Computed values

[DFT-PBEsol] Fe4CoSn2 (R-3m), at 6 GPa: net magnetization = 1.3 Bohr magnetons per atom
[hybrid DFT (HSE06)] Cr3 Hf2 N6 Nb1 (P3m1): net magnetization = 0.7 Bohr magnetons per atom
[hybrid DFT (HSE06)] Cl6 Cr1 Cs2 Pb1 (Fm3̄m), ferromagnetic configuration: net magnetization = 0.4 Bohr magnetons per atom
[WC] Ag2 As1 Mn2 S6 (C2/m), 67% unlike-species pairs, C2/m ordering (remark: not the ground state): net magnetization = 0.3 Bohr magnetons per atom
[hybrid DFT (HSE06)] Fe8 Ga1 P4 (I4/m): net magnetization = 1.5 Bohr magnetons per atom
[r2SCAN+rVV10] Cr1 Mg3 (I4/mmm): net magnetization = 1.1 Bohr magnetons per atom
[DFT-PBEsol] Ru3CoCu6Al2 (Cm), +4.5% uniaxial strain along [010], other dimensions held: net magnetization = 0.2 Bohr magnetons per atom
[DFT (r2SCAN)] Pt3Ni4Cu (I4/mmm), at 15 GPa (remark: doubtful): net magnetization = 0.5 Bohr magnetons per atom
[rVV10] Fe1 I4 (I4̄2m): net magnetization = 0.8 Bohr magnetons per atom
[DFT-PBEsol] Ga1 Nd1 O3 (Pm3̄m): net magnetization = 0.6 Bohr magnetons per atom
[rVV10] Al4 Co3 Cu1 (P3m1), constrained to the Co₃CuIn₄ lattice (remark: doubtful: a control may not isolate what it is meant to, or may not be quite as described): net magnetization = 0.5 Bohr magnetons per atom
[DFT (LDA)] WVS2Te2 (P-6m2), spins ferromagnetic: net magnetization = 0.1 Bohr magnetons per atom
[DFT (LDA)] Ga1 Mn1 Ni1 Pt1 (F4̄3m), 4 GPa: net magnetization = 1.0 Bohr magnetons per atom
[r2SCAN+rVV10] Al5 Co1 Rh4 (P4/mmm): net magnetization = 0.1 Bohr magnetons per atom
[HSE12s] Ag1 Al2 Co6 (Fmmm): net magnetization = 1.3 Bohr magnetons per atom
[hybrid DFT (HSE06)] As2 Mn1 O6 (P3̄1m), up-up-down magnetic order: net magnetization = 0.2 Bohr magnetons per atom